## TiSeTe, two-dimensional crystal, two layers, turned 180°, Se over Te
LDA (VWN) results
D(E) averaged from about 0.2 eV below to about 0.2 eV above EF: 0.442 states/eV per atom

## Ni2MnFe [P-6m2], 1 + 1 superlattice
DFT (PBEsol) results
remark: doubtful: a reported test of magnetic order or of stability may not show what is said of it
largest on-site spin moment: 2.211 μB

## ZrTiSiGe [Pm]
r2SCAN meta-GGA results
volume: 17 A^3/atom

## WMoSe2TeS [P3m1], 1 + 1 superlattice
rev-vdW-DF2 results
volume: 21 A^3/atom

## FePtNi2 [Pmm2]
LAK results
net magnetic moment μ: 1.3 Bohr magnetons per atom

## tetragonal WSi2
DFT-LDA results
ΔHf: -0.4 eV/atom
observed: formation enthalpy -92 kJ/mol (MoSi2-type, C11b, 298 K)

## InSn [P4/nmm], 2 + 2 superlattice
DFT (PBE) results
D(E) averaged from about 0.4 eV below to about 0.4 eV above EF: 0.466 states/eV per atom
isotropically averaged Drude plasma energy: 8.512 eV
intraband plasma frequency ωp (E ∥ ab): 8.716 eV
c-axis Drude plasma frequency: 8.089 eV
directionally averaged resistivity–mean free path product: 9.146 10⁻¹⁶ Ω m²
ab-plane ρ × λ: 8.734 10⁻¹⁶ Ω m²

## TaNbS2Se2 [P3m1], 2 + 2 superlattice
SCAN results
remark: doubtful
D(E) averaged from about 0.4 eV below to about 0.4 eV above EF: 0.645 states/eV per atom

## HfTiC2 [P-6m2]
PW91 results
D(E) averaged from about 0.4 eV below to about 0.4 eV above EF: 0.147 states/eV per atom

## Al2SeS, two-dimensional crystal, two layers, parallel, Se over Al
PBE+D3(BJ) results
remark: doubtful
E_vac − E_CBM: 4.1 eV

## MoVS2Se2 [P3m1]
PBE+D3(BJ) results
cell parameter a: 3.214 Å
lattice parameter c: 12.13 Å
ρ: 5.645 g/cm³
average nearest-neighbor distance ⟨dNN⟩: 2.415 Å
average distance between Se and its 3 nearest neighbours: 2.505 Å

## HCdOBr [P6_3mc]
DFT (PBE) results
harmonic mean of the directional hole effective masses: 1.087 m_e

## Ga2AlBP4 [Pm]
DFT (PBE) results
harmonic mean of the directional hole effective masses: 0.306 m_e

## CoRh [P4/mmm], 1 + 1 superlattice
PET-OMat-S (machine-learned potential) results
volume: 12 A^3/atom

## WS2, two-dimensional crystal
r2SCAN meta-GGA results
valence band maximum below the vacuum level: 5.9 eV

## SiGeC6 [P-4m2], 1 + 1 superlattice
DFT (PBE) results
harmonic mean of the directional hole effective masses: 0.424 m_e
modulus of rigidity (Hill average): 242.5 GPa
Hill-averaged Young's modulus: 556.6 GPa
elastic constant C11: 593.6 GPa
elastic constant C12: 27.76 GPa
elastic constant C13: 127.4 GPa

## cubic Laves phase ZrIr2
optB88-vdW results
D(E) averaged from about 0.4 eV below to about 0.4 eV above EF: 0.929 states/eV per atom

## InGaSe2, sheet
PBE+D3(BJ) results
remark: doubtful
valence band maximum below the vacuum level: 5.9 eV

## FeBr2, sheet, two layers, parallel, Br over a deeper Br
r2SCAN+rVV10 results
D(E) averaged from about 0.2 eV below to about 0.2 eV above EF: 0.837 states/eV per atom
spin polarization near the Fermi level: -100 %
largest on-site spin moment: 3.579 μB
adhesion energy between the two layers: 0.209 J m-2

## TaS2, two-dimensional crystal, two layers, parallel, S over a deeper S
r2SCAN+D3(BJ) results
cell parameter a: 3.368 Å
average nearest-neighbor distance ⟨dNN⟩: 2.466 Å
separation of the outermost nuclei along the surface normal: 8.970 Å
distance between the centres of the two layers: 5.933 Å

## VTeSe, two-dimensional crystal
PBE+D3(BJ) results
remark: doubtful: the gap is so narrow that the bands may be crossed or inverted
calculated E_gap: 0.1 eV

## SrCoO2 [P4/mmm]
PET-OMat-S (machine-learned potential) results
volume: 14 A^3/atom

## BaSrCd4As4 [P-3m1], 1 + 1 superlattice
PBE0@PBE results
calculated E_gap: 1.4 eV

## Ta2MoWCN [Pm], 1 + 1 superlattice
revPBE results
remark: doubtful: it includes the strain energy of another functional's geometry
ΔHf: -0.4 eV/atom